formula & case & functional & remark & passivation reaction energy (negative if exothermic) exchanging atoms with orthorhombic S8, Fermi level at mid-gap of amorphous InGaZnO4 [eV] & energy of the passivation reaction with H2S that releases H2 (negative = exothermic), EF at midgap of amorphous InGaZnO4 [eV] \\
\hline
V_O–S complex near the a-HfO2/a-InGaZnO4 interface & 5.7 Å into the amorphous HfO2 from interface 1 & hybrid DFT (HSE06) & one site in one model; a lower structure may be missing; the passivant doesn't stay bonded at the defect; includes a wider rearrangement of the stack; an unsure charge correction; not checked against measurements & -6.30 & -5.87 \\